Simulation summary

With r2SCAN+rVV10 with HSE06 band edges, we obtain for tetragonal MgF2 (110) grown on cubic BeSe (110) a valence offset (film less substrate) of -5.58 eV and a conduction offset (film less substrate) of 0.71 eV. Calculations on Fm-3m BaO(100) on P-4m2 InGaSb2(001) [zincblende (100)] with r2SCAN+rVV10 with HSE06 band edges yield a valence offset (film less substrate) of -2.92 eV and a conduction offset (film less substrate) of 0.19 eV. With r2SCAN+rVV10 with HSE06 band edges, we obtain for hexagonal WS2 (0001) grown on 6H SiC (0001)B a valence offset (film less substrate) of 0.23 eV and a conduction offset (film less substrate) of -1.18 eV. Calculations on rhombohedral InF3 (0001) grown on trigonal La2O3 (0001) with r2SCAN+rVV10 with HSE06 band edges yield a valence offset (film less substrate) of -3.99 eV and a conduction offset (film less substrate) of -2.83 eV. With r2SCAN+rVV10 with HSE06 band edges, we obtain for rhombohedral Al2O3 (0001) grown on cubic CuBr (111)A a valence offset (film less substrate) of -0.84 eV and a conduction offset (film less substrate) of 5.16 eV. With r2SCAN+rVV10 with HSE06 band edges, we obtain for trigonal Er2O2Se (0001) grown on tetragonal PdSe (100) (remark: 4f levels left out) a valence offset (film less substrate) of 0.21 eV and a conduction offset (film less substrate) of 2.28 eV. With r2SCAN+rVV10 with HSE06 band edges, we obtain for R-3m MgAl2Se4(0001) on Fdd2 Sr3P4(010) a valence offset (film less substrate) of -1.43 eV and a conduction offset (film less substrate) of -0.97 eV. With r2SCAN+rVV10 with HSE06 band edges, we obtain for P6322 CaTa4O11(10-12) on Pnnm OsAs2(001) a valence offset (film less substrate) of -3.10 eV and a conduction offset (film less substrate) of 0.60 eV. With r2SCAN+rVV10 with HSE06 band edges, we obtain for I4/mmm SrO2(001) on Fd-3m Si(100) a valence offset (film less substrate) of -1.56 eV and a conduction offset (film less substrate) of 2.03 eV. With r2SCAN+rVV10 with HSE06 band edges, we obtain for cubic AgCl (110) grown on cubic K2SiF6 (110) a valence offset (film less substrate) of 4.78 eV and a conduction offset (film less substrate) of -3.06 eV. Calculations on orthorhombic AgCuS (010) grown on tetragonal AgInS2 (110) with r2SCAN+rVV10 with HSE06 band edges yield a valence offset (film less substrate) of 0.75 eV and a conduction offset (film less substrate) of 0.42 eV. With r2SCAN+rVV10 with HSE06 band edges, we obtain for Fm-3m GeTe(110) on I4/mcm BaTe2(101) a valence offset (film less substrate) of 0.25 eV and a conduction offset (film less substrate) of -0.55 eV. Calculations on I-42d ZnSnP2(110) on Fd-3m Ge(110) with r2SCAN+rVV10 (remark: not checked against measurements) yield a valence offset (film less substrate) of -0.76 eV and a conduction offset (film less substrate) of 0.16 eV. Calculations on P-3m1 Tm2O2S(0001) on F-43m GaP(111)B with r2SCAN+rVV10 with HSE06 band edges (remark: 4f levels left out) yield a valence offset (film less substrate) of -0.80 eV and a conduction offset (film less substrate) of 1.12 eV. With r2SCAN+rVV10 with HSE06 band edges, we obtain for monoclinic Nb2O5 (001) grown on tetragonal Ca2ZnN2 (110) a valence offset (film less substrate) of -2.68 eV and a conduction offset (film less substrate) of -0.17 eV. With r2SCAN+rVV10, we obtain for tetragonal Si3Ge (112) [diamond structure (110)] grown on cubic AlP (110) (remark: not checked against measurements) a valence offset (film less substrate) of 1.31 eV and a conduction offset (film less substrate) of -0.11 eV. With r2SCAN+rVV10 with HSE06 band edges, we obtain for cubic MgAl2O4 (110) grown on cubic Ge (110) a valence offset (film less substrate) of -4.61 eV and a conduction offset (film less substrate) of 1.99 eV. Calculations on orthorhombic SrGd2O4 (100) grown on monoclinic V2O5 (001) with r2SCAN+rVV10 with HSE06 band edges (remark: 4f levels left out) yield a valence offset (film less substrate) of 1.67 eV and a conduction offset (film less substrate) of 3.92 eV. With r2SCAN+rVV10 with HSE06 band edges, we obtain for P42/nmc HfO2(100) on P213 FeSi(110) a valence offset (film less substrate) of -3.37 eV and a conduction offset (film less substrate) of 1.48 eV. Calculations on t-HfO2 (001) grown on orthorhombic AlInN2 (100) [wurtzite (11-20)] with r2SCAN+rVV10 with HSE06 band edges yield a valence offset (film less substrate) of -1.69 eV and a conduction offset (film less substrate) of 2.10 eV. Calculations on P-62m CaAgP(0001) on Fm-3m Na2O(111) with r2SCAN+rVV10 with HSE06 band edges yield a valence offset (film less substrate) of 2.70 eV and a conduction offset (film less substrate) of -0.75 eV. Calculations on cubic CdTe (110) grown on t-ZrO2 (100) with r2SCAN+rVV10 with HSE06 band edges yield a valence offset (film less substrate) of 2.71 eV and a conduction offset (film less substrate) of -1.69 eV. Calculations on I-42d ZnGeAs2(100) on I-42d MgSiAs2(100), fit 3 with r2SCAN+rVV10 with HSE06 band edges (remark: not checked against measurements) yield a valence offset (film less substrate) of 0.70 eV and a conduction offset (film less substrate) of -0.03 eV. Calculations on cubic ZnSe (100) grown on tetragonal ZnSiAs2 (100), coincidence cell 3 with r2SCAN+rVV10 (remark: not checked against measurements) yield a valence offset (film less substrate) of -0.41 eV and a conduction offset (film less substrate) of 0.04 eV. Calculations on B1 MgO (100) grown on cubic AlAs (110) with r2SCAN+rVV10 with HSE06 band edges yield a valence offset (film less substrate) of -2.74 eV and a conduction offset (film less substrate) of 1.97 eV. Calculations on I-42d CuInSe2(103) on I-42d AgGaSe2(103), fit 2 with HSE06 (remark: not checked against measurements) yield a valence offset (film less substrate) of 0.35 eV and a conduction offset (film less substrate) of -0.31 eV. With r2SCAN+rVV10 with HSE06 band edges, we obtain for orthorhombic In4Se3 (010) grown on tetragonal CsN3 (110) a valence offset (film less substrate) of -0.14 eV and a conduction offset (film less substrate) of -4.92 eV. Calculations on tetragonal CdSnP2 (100) grown on tetragonal InGaP2 (001) [zincblende (100)], coincidence cell 4 with HSE06 (remark: not checked against measurements) yield a valence offset (film less substrate) of 0.01 eV and a conduction offset (film less substrate) of -0.58 eV. Calculations on I-42d CuInS2(110) on F-43m GaAs(110) with r2SCAN+rVV10 yield a valence offset (film less substrate) of -0.07 eV. With r2SCAN+rVV10 with HSE06 band edges, we obtain for orthorhombic Si2N2O (110) grown on orthorhombic GeSe (100) a valence offset (film less substrate) of -2.31 eV and a conduction offset (film less substrate) of 3.01 eV. Calculations on I-42d AgGaSe2(101) on P42/nmc HgI2(001) with r2SCAN+rVV10 with HSE06 band edges yield a valence offset (film less substrate) of 0.66 eV and a conduction offset (film less substrate) of 0.28 eV. With r2SCAN+rVV10, we obtain for tetragonal ZnGeP2 (110) grown on tetragonal CuInS2 (110) (remark: not checked against measurements) a valence offset (film less substrate) of -0.16 eV and a conduction offset (film less substrate) of 0.89 eV.